TlIrBr₆ (space group #148)
functional: HSE06
calculated band-gap energy: 0.48 eV

AsCl₅ (arsenic pentachloride) (space group #59)
functional: HSE06
calculated band-gap energy: 2.74 eV

Li₂TaNbO₆ (space group #146)
functional: HSE06
calculated band-gap energy: 5.71 eV

BPSe₄ (space group #23)
functional: HSE06
calculated band-gap energy: 1.59 eV

Sr₂Pt₃O₈ (space group #12)
functional: r²SCAN
calculated band-gap energy: 1.45 eV

Zn₃Ge₂Te₅ (space group #156)
functional: HSE06
calculated band-gap energy: 1.56 eV

GaAlN₂ (space group #156)
functional: HSE06
calculated band-gap energy: 4.25 eV

ZnHf(BO3)2 (space group R-3)
functional: DD-RSH-CAM with spin-orbit coupling
calculated band-gap energy: 8.41 eV